Simulation summary

Compound	Space group	System	Method	Remark	Result
trigonal C2 Si1 Ti1	P3m1, trigonal	-1.5% biaxial strain in the (0001) plane	PET-OMat-S (machine-learned potential)	-	strain energy 5.979 meV per atom; mean in-plane stress (negative in compression) -5.405 GPa
t-lanthanum vanadate	-	+3% biaxial strain in the (100) plane, other dimensions held	DFT-PBEsol	-	strain energy 23.58 meV per atom; mean in-plane stress (negative in compression) 8.065 GPa
orthorhombic ordered Ca₀.₅Sr₀.₅TiO₃	Pmm2, orthorhombic	+1.5% uniaxial strain along [100]	PBE+U	-	strain energy 1.812 meV per atom; σ (uniaxial, tension positive) 3.175 GPa
cubic CsO₄Cl	F4̄3m, cubic	+0.5% uniaxial strain along [110]	DFT-r2SCAN	-	strain energy -0.026 meV per atom; σ (uniaxial, tension positive) 0.077 GPa
orthorhombic PtNiCu₂Al₄ intermetallic	Pmmm, orthorhombic	-1% biaxial strain in the (001) plane	PET-OMat-S (machine-learned potential)	-	strain energy 0.754 meV per atom; mean in-plane stress (negative in compression) -0.884 GPa
2H-tin disulfide	P3̄m1, trigonal	-1.6% biaxial strain in the (0001) plane	DFT (LDA)	-	strain energy 5.568 meV per atom; mean in-plane stress (negative in compression) -2.622 GPa
PbSe	-	sheet, -0.5% uniaxial strain in its plane, at right angles to a shortest lattice vector	rVV10	-	strain energy 0.159 meV per atom; σ_2D (uniaxial, tensile positive) -0.168 N/m
trigonal magnesium zinc oxide Mg₂ZnO₃	P3̄m1, trigonal	-3.6% uniaxial strain along [0001]	rigid-ion Morse (force field)	-	strain energy 10.32 meV per atom; σ (uniaxial, tension positive) -9.563 GPa
monoclinic tantalum vanadium carbide Ta₃VC₄	P2₁/m, monoclinic	+1% biaxial strain in the (001) plane	PET-OMAD-S (machine-learned potential)	-	strain energy 3.086 meV per atom; mean in-plane stress (negative in compression) 4.705 GPa
orthorhombic ordered Hf₀.₅Ti₁.₅CN	Pmm2, orthorhombic	+1.5% uniaxial strain along [010]	GFN1-xTB (tight binding)	-	strain energy 2.715 meV per atom; σ (uniaxial, tension positive) 5.041 GPa
W2S3Te	Imm2	-0.8% biaxial strain in the (010) plane	PBE+D3(BJ)	-	strain energy 2.083 meV per atom; mean in-plane stress (negative in compression) -2.077 GPa
Se2 Sn1 Te2 Zr1	-	isolated sheet, +4.8% uniaxial strain along a shortest lattice vector, other dimensions held	CHGNet 0.3.0 (machine-learned potential)	-	strain energy 3.879 meV per atom; σ_2D (uniaxial, tensile positive) 0.461 N/m
monoclinic S2 Se4 Sn3	C2/m, monoclinic	+1.5% biaxial strain in the (100) plane	PBE+D3(BJ)	-	strain energy 2.190 meV per atom; mean in-plane stress (negative in compression) 1.000 GPa
tetragonal indium gallium arsenide InGa₂As₃	I4̄m2, tetragonal	+2.4% biaxial strain in the (001) plane	PET-OMAD-S (machine-learned potential)	-	strain energy 7.009 meV per atom; mean in-plane stress (negative in compression) 1.887 GPa
orthorhombic ruthenium diboride (RuB₂)	Pmmn, orthorhombic	+2.4% biaxial strain in the (001) plane, other dimensions held	MACE-MPA-0 (machine-learned potential)	-	strain energy 18.05 meV per atom; mean in-plane stress (negative in compression) 12.35 GPa
rhombohedral ordered Sn₀.₄Ge₀.₆Se₀.₆Te₀.₄	R3m, rhombohedral	+1.2% uniaxial strain along [010]	DFT-PBE	-	strain energy 0.589 meV per atom; σ (uniaxial, tension positive) 0.626 GPa
HfZrNi2Sn2	R3m	-2% uniaxial strain along [0001]	PET-MAD-S 1.6+D3(BJ) (machine-learned potential)	-	strain energy 4.115 meV per atom; σ (uniaxial, tension positive) -3.603 GPa
perovskite KNiF3	Pm-3m	+1.6% biaxial strain in the (001) plane	DFT-r2SCAN	doubtful	strain energy 2.835 meV per atom; mean in-plane stress (negative in compression) 2.693 GPa
tetragonal cobalt nickel silicide Co₂NiSi₆	I4/mmm, tetragonal	-1% biaxial strain in the (001) plane	GFN1-xTB (tight binding)	-	strain energy 1.012 meV per atom; mean in-plane stress (negative in compression) -1.176 GPa
tetragonal C2 N4 Nb3 Zr3	P4mm, tetragonal	-1.5% biaxial strain in the (001) plane	DFT-PBE	doubtful	strain energy 12.25 meV per atom
Ga3AlO6	Cm	+3% uniaxial strain along [001], other dimensions held	GFN1-xTB (tight binding)	-	strain energy 5.838 meV per atom; σ (uniaxial, tension positive) 5.248 GPa
orthorhombic niobium pentoxide (Nb₂O₅)	Pmmn, orthorhombic	+2.4% biaxial strain in the (001) plane	DFT-PBE	doubtful	strain energy 19.51 meV per atom
monoclinic cobalt nickel silicide Co₃Ni₂Si₁₀	C2/m, monoclinic	+2.4% biaxial strain in the (001) plane, other dimensions held	MACE-MPA-0 (machine-learned potential)	-	strain energy 17.84 meV per atom; mean in-plane stress (negative in compression) 8.342 GPa
GdOBr	P4/nmm	-1% biaxial strain in the (001) plane	SevenNet-l3i5+D3(BJ) (machine-learned potential)	-	strain energy 1.272 meV per atom; mean in-plane stress (negative in compression) -1.050 GPa
tetragonal cupric oxide (CuO)	P4₂/mmc, tetragonal	+2.4% biaxial strain in the (001) plane, other dimensions held	SevenNet-l3i5 (machine-learned potential)	-	strain energy 10.28 meV per atom; mean in-plane stress (negative in compression) 5.932 GPa
orthorhombic TaMoCo₂ intermetallic	Cmmm, orthorhombic	+1.2% shear strain between [001] and [100]	DFT-PBEsol	-	strain energy 0.134 meV per atom; shearing stress 0.290 GPa
orthorhombic ordered Ta₀.₅Nb₀.₅WCN	Pmm2, orthorhombic	+1.5% biaxial strain in the (001) plane	MACE-MPA-0 (machine-learned potential)	-	strain energy 10.41 meV per atom; mean in-plane stress (negative in compression) 10.30 GPa
tetragonal barium titanium tin oxide Ba₂TiSnO₆	P4/mmm, tetragonal	+0.5% biaxial strain in the (001) plane	CHGNet 0.3.0+D3(BJ) (machine-learned potential)	-	strain energy 0.592 meV per atom; mean in-plane stress (negative in compression) 1.366 GPa
rhombohedral Br3 Cs2 I3 Zr1	R3m, rhombohedral	+3% biaxial strain in the (0001) plane	MACE-MPA-0 (machine-learned potential)	-	strain energy 2.966 meV per atom; mean in-plane stress (negative in compression) 0.306 GPa
tetragonal Nb1 P1 S4	I4̄, tetragonal	+2% biaxial strain in the (001) plane, other dimensions held	SevenNet-l3i5 (machine-learned potential)	-	strain energy 1.403 meV per atom; mean in-plane stress (negative in compression) 0.369 GPa
In2PAs	P-4m2	+2.25% shear strain between [001] and [100]	DFT-PBEsol	-	strain energy 1.585 meV per atom; shearing stress 0.848 GPa
orthorhombic ordered Ba₀.₅Ca₀.₅TiO₃	Imm2, orthorhombic	-2% biaxial strain in the (001) plane	rigid-ion Morse (force field)	doubtful	strain energy 11.24 meV per atom; mean in-plane stress (negative in compression) -7.633 GPa